Task: estimate the G0W0@ωB97X-D3(BJ)//ωB97X-D3(BJ) result for gaseous CH2BrI (name: bromoiodomethane) (remark: not checked against measurements).
Answer: binding energy of occupied level 6 (counted from the highest, with levels of like energy grouped) 20.5 eV, binding energy of occupied level 7 (counted from the highest, with levels of like energy grouped) 22.9 eV and binding energy of occupied level 8 (counted from the highest, with levels of like energy grouped) 26.0 eV

Task: estimate the G0W0@ωB97X-D3(BJ)//ωB97X-D3(BJ) result for gaseous SiH(OH) (name: hydrido(hydroxo)silicon) (remark: not checked against measurements).
Answer: binding energy of occupied level 6 (counted from the highest, with levels of like energy grouped) 31.8 eV

Q: What does G0W0@ωB97X-D3(BJ)//ωB97X-D3(BJ) give for gaseous GeH(NH2) (name: amidohydridogermanium) (remark: not checked against measurements)?
A: The binding energy of occupied level 6 (counted from the highest, with levels of like energy grouped) is 26.7 eV.